Simulation summary

RPBE//rev-vdW-DF2 gives the reaction Rh(Me-amd)(CO)2* → Rh(Me-amd)(CO)* + CO* on Rh(111) precovered with 7.6 CO per nm² (1.57 nm² cell, Me-amd: N,N'-dimethylacetamidinate) (remark: the reactant is unbound in this method, so this means little; the top lies below the separated reactants or products) an activation energy (Ea) relative to the adsorbed reactant state of -0.33 eV.